First-principles data

PBE predicts that a neutral vacancy on the niobium sublattice in ordered Ba0.5Sr0.5NbO3 (P4/mmm, #123) (30-atom cell, from the pure elements) (remark: doubtful: it includes the strain energy of another functional's geometry) has a formation energy E_f of 2.38 eV.

LDA gives neutral titanium on the zirconium site in ordered Zr0.25Ti0.75Si (Pm, #6) (32-atom cell, from the pure elements) (remark: doubtful: it includes the strain energy of another functional's geometry) a formation energy E_f of 0.54 eV.

r²SCAN predicts that a neutral vacancy on the oxygen sublattice (site 2 of 2) in MgC4H4O4 (C2, #5) (26-atom cell, from the pure elements) (remark: doubtful: it includes the strain energy of another functional's geometry) has a formation energy E_f of 4.98 eV.

PBE predicts that a neutral vacancy on the carbon sublattice (next to 3 Hf and 3 Ta) in Hf2Ta3C5 (C2/m, #12) (30-atom cell, from the pure elements) (remark: doubtful: it includes the strain energy of another functional's geometry) has a formation energy E_f of 0.91 eV.

PBE predicts that neutral aluminum on the indium site (site 1 of 2) in ordered In0.5Ga0.25Al0.25N (Cm, #8) (32-atom cell, from the pure elements) has a formation energy E_f of -2.73 eV.

SCAN predicts that a neutral Rb vacancy (4-fold site) in Rb4STe (R-3m) (24-atom cell, from the pure elements) (remark: doubtful: it includes the strain energy of another functional's geometry) has a formation energy E_f of 2.93 eV.

PET-OMAD-S (machine-learned potential) gives a neutral vacancy on the nitrogen sublattice (next to 1 Nb, 4 Ta and 1 Ti) in TiTa2Nb2N5 (I4/mmm, #139) (50-atom cell, from the pure elements) a formation energy E_f of 0.95 eV.

SevenNet-0 (machine-learned potential) gives a neutral vacancy on the bromine sublattice in a sheet of calcium bromide (36-atom cell, Br-rich) a formation energy E_f of 2.76 eV.

r²SCAN gives neutral hydrogen in an interstitial position in w-aluminum nitride (36-atom cell, Al-rich) a formation energy E_f of 3.00 eV.

PBE gives a neutral Nb vacancy in NbSiC2 (R3m) (28-atom cell, from the pure elements) a formation energy E_f of 3.26 eV.

PBEsol gives a neutral vacancy on the silver sublattice in AgAl (P-6m2, #187) (36-atom cell, Al-rich) a formation energy E_f of 0.33 eV.

revTPSS gives neutral boron in an interstitial position in half-Heusler MgCuSn (24-atom cell, from the pure elements) (remark: doubtful: it includes the strain energy of another functional's geometry) a formation energy E_f of 2.75 eV.

PBEsol gives a neutral Si-on-Ge antisite (next to 4 Ge) in SnSi2Ge3 (P3m1) (24-atom cell, from the pure elements) (remark: doubtful) a formation energy E_f of 0.09 eV.

PET-MAD-S 1.6 (machine-learned potential) predicts that neutral lithium in an interstitial position in ordered Si0.5Ge0.5 (P6_3mc, #186) (32-atom cell, Si-rich) has a formation energy E_f of -0.19 eV.

MEAM (force field) predicts that a neutral monovacancy in alpha-titanium (36-atom cell, from the pure elements) has a formation energy E_f of 1.82 eV. Measurements on Ti (P63/mmc) find a vacancy formation energy of 1.27 eV.

PET-OMat-S (machine-learned potential) gives a neutral N interstitial in Ag (Fm-3m) (27-atom cell, from the pure elements) a formation energy E_f of 2.96 eV.